Computed values

According to DFT (LDA), AlYO3 (#74) (-2% biaxial strain in the (001) plane) has a direction-averaged hole mass mh (harmonic mean) of 0.945 m0.
At the optB86b-vdW level, Ti2SnSr3O9 (#164) shows a direction-averaged hole mass mh (harmonic mean) of 1.088 m0.
According to DFT-PBE, Zr2HfSiO8 (#25) (on the lattice of HfZr2TiO8) (remark: doubtful) has a direction-averaged hole mass mh (harmonic mean) of 2.550 m0.
According to mBJ, Ga2InN3 (R3) (+1.6% uniaxial strain along [0001], other dimensions held) has a direction-averaged hole mass mh (harmonic mean) of 0.514 m0.
According to DFT (LDA), SnSiO4 (Cc) (remark: doubtful) has a direction-averaged hole mass mh (harmonic mean) of 3.691 m0.
According to GLLB-SC, a two-dimensional (2D) nanosheet of ordered In0.5Ga0.5S (+1% uniaxial strain along a shortest lattice vector) has a direction-averaged hole mass mh (harmonic mean) of 3.656 m0.
At the AM05 level, Pb2HfZrO6 (P4/mmm) (remark: doubtful) shows a direction-averaged hole mass mh (harmonic mean) of 0.451 m0.
According to DFT-PBE, MgZnSn2O6 (Cm) (remark: doubtful) has a direction-averaged hole mass mh (harmonic mean) of 3.140 m0.
According to DFT-PBEsol, CdZnSc4O8 (F-43m) (on the lattice of CdZnIn4O8) (remark: doubtful) has a direction-averaged hole mass mh (harmonic mean) of 0.909 m0.
At the GFN1-xTB (tight binding) level, MoWS2Se2 (#6) shows a direction-averaged hole mass mh (harmonic mean) of 0.887 m0, an arithmetic mean of the Voigt and Reuss shear moduli of 32.61 GPa, a modulus of elasticity (Hill average) of 81.56 GPa and a ν (Hill average) of 0.251.
According to DFT-PBE, GeSi5C5Sn (R3) (-2% biaxial strain in the (0001) plane) has a direction-averaged hole mass mh (harmonic mean) of 0.591 m0, a strain energy of 14.80 meV per atom and a direction-averaged in-plane stress σip (positive for tension) of -9.483 GPa.
According to DFT-PBE, ScSi2VO8 (#119) has a direction-averaged hole mass mh (harmonic mean) of 2.283 m0.
According to DFT-PBE, GaAlInSc2N5 (#8) (+1.5% biaxial strain in the (001) plane) has a direction-averaged hole mass mh (harmonic mean) of 0.496 m0, a strain energy of 5.533 meV per atom and a direction-averaged in-plane stress σip (positive for tension) of 5.244 GPa.
According to GLLB-SC, α-NaS (+2% biaxial strain in the (0001) plane, other dimensions held) has a direction-averaged hole mass mh (harmonic mean) of 1.259 m0.
According to GFN1-xTB (tight binding), a sheet of WMoS4 (+0.5% biaxial strain in its plane) has a direction-averaged hole mass mh (harmonic mean) of 1.127 m0, a strain energy of 0.584 meV per atom and a mean normal membrane stress (tension positive) of 0.602 N/m.
According to DFT-PBEsol, α-Si3N4 (-1.5% uniaxial strain along [0001]) (remark: doubtful) has a direction-averaged hole mass mh (harmonic mean) of 1.305 m0.
According to DFT-PBEsol, V4BiLiO12 (#2) has a direction-averaged hole mass mh (harmonic mean) of 1.002 m0.
According to DFT-PBEsol, PbPSe3 (P21/c) has a direction-averaged hole mass mh (harmonic mean) of 0.820 m0.
According to DFT-PBE, Sn2Ge3SiN8 (#5) (remark: doubtful) has a direction-averaged hole mass mh (harmonic mean) of 1.622 m0.
According to DFT-r2SCAN, NbAlSr2O6 (#123) (remark: doubtful) has a direction-averaged hole mass mh (harmonic mean) of 1.381 m0.
At the DFT-PBE level, Ta2LuLaO8 (#5) (-3.6% biaxial strain in the (100) plane, other dimensions held) shows a direction-averaged hole mass mh (harmonic mean) of 2.254 m0.
According to AM05, ordered In0.6Al0.4As (#119) has a direction-averaged hole mass mh (harmonic mean) of 0.082 m0.
At the DFT-PBE level, Li2NaF3 (#10) (-1% biaxial strain in the (010) plane) (remark: doubtful) shows a direction-averaged hole mass mh (harmonic mean) of 2.476 m0.
At the GFN1-xTB (tight binding) level, Ge5Si7 (#8) (+1% biaxial strain in the (001) plane, other dimensions held) shows a direction-averaged hole mass mh (harmonic mean) of 0.235 m0.
According to DFT-PBE, B3 AlP (on the lattice of GaP) has a direction-averaged hole mass mh (harmonic mean) of 0.348 m0.
According to WC, TaPb2LaO6 (#148) (remark: doubtful) has a direction-averaged hole mass mh (harmonic mean) of 0.763 m0.
According to DFT (LDA), high-pressure δ-V2O5 has a direction-averaged hole mass mh (harmonic mean) of 1.898 m0.
At the DFT-PBEsol level, V2LaLiO7 (#119) (+2% uniaxial strain along [110]) (remark: doubtful: the gap is so narrow that the bands may be inverted) shows a direction-averaged hole mass mh (harmonic mean) of 1.401 m0.
According to DFT-PBEsol, Nb2ScYO8 (#3) has a direction-averaged hole mass mh (harmonic mean) of 2.286 m0.
According to DFT (LDA), a sheet of BiSb3S6 has a direction-averaged hole mass mh (harmonic mean) of 4.276 m0.
According to DFT-PBE, ordered Ge1.5Si1.5N4 (#166) (+1% biaxial strain in the (0001) plane) has a direction-averaged hole mass mh (harmonic mean) of 0.656 m0, a strain energy of 3.421 meV per atom and a direction-averaged in-plane stress σip (positive for tension) of 6.411 GPa.
At the revPBE level, matlockite (PbFCl) (remark: doubtful) shows a direction-averaged hole mass mh (harmonic mean) of 0.961 m0.